DFT-r2SCAN gives NbMoSi$_4$ (Cmmm, #65) (cell parameters taken from CoMoSi$_4$) a density of states within about 0.2 eV of the Fermi level of 0.244 states/eV per atom.

WC predicts that InGaSbAs$_3$ (P3m1, #156) has a density of states within about 0.2 eV of the Fermi level of 0.178 states/eV per atom.

DFT-PBEsol predicts that a two-dimensional crystal of ZrSeTe (in-plane uniaxial ε = -1.6%, ⊥ shortest lattice translation) has a density of states within about 0.2 eV of the Fermi level of 0.295 states/eV per atom, an energy relative to the unstrained cell of 1.412 meV/atom and a uniaxial stress, positive in tension of -0.682 N/m.

r2SCAN+D4 predicts that AuGaSSe (P$\bar{6}$m2, #187) has a density of states within about 0.2 eV of the Fermi level of 0.320 states/eV per atom.

PBE+rVV10L gives Fe$_3$CoB$_2$ (Fmm2, #42) (uniaxial strain ∥ [010]: +2.4%) a density of states within about 0.2 eV of the Fermi level of 0.771 states/eV per atom, a spin polarisation near the Fermi level of -21.23 % and a largest spin moment on one atom of 2.054 μB.

DFT-r2SCAN predicts that SnCdS$_2$ (P4/mmm, #123) has a density of states within about 0.2 eV of the Fermi level of 0.158 states/eV per atom.

DFT (LDA) predicts that WO$_2$Cl (P4/mmm, #123) (+1.6% biaxial strain in (001), no Poisson relaxation) has a density of states within about 0.2 eV of the Fermi level of 0.338 states/eV per atom, a mean Fermi velocity of 6.384 10⁵ m/s, an energy relative to the unstrained cell of 14.98 meV/atom and a mean in-plane stress, positive in tension of 8.724 GPa.

DFT-PBEsol predicts that Si$_4$GeC$_3$ (P$\bar{4}$3m, #215) (biaxially strained by +3% in the (001) plane) (remark: doubtful) has a density of states within about 0.2 eV of the Fermi level of 0.116 states/eV per atom.

DFT-PBE gives rhombohedral Sb (R-3m) (+1.2% uniaxial strain along [0001]) (remark: doubtful: the k-mesh, or the interpolation on it, may be too coarse) a density of states within about 0.2 eV of the Fermi level of 0.069 states/eV per atom.

DFT-PBEsol predicts that Mg2ZnCu3 (R-3m) has a density of states within about 0.2 eV of the Fermi level of 0.374 states/eV per atom.

DFT-PBEsol predicts that TaW2Nb (Pmmm) has a density of states within about 0.2 eV of the Fermi level of 0.678 states/eV per atom, a mean Fermi velocity of 6.583 10⁵ m/s, a Drude plasma energy (mean over directions) of 7.959 eV and a resistivity times mean free path, ρλ (mean over directions) of 6.627 10⁻¹⁶ Ω m².

DFT-PBEsol predicts that Li$_4$Au$_2$CdSn (R3m, #160) has a density of states within about 0.2 eV of the Fermi level of 0.242 states/eV per atom.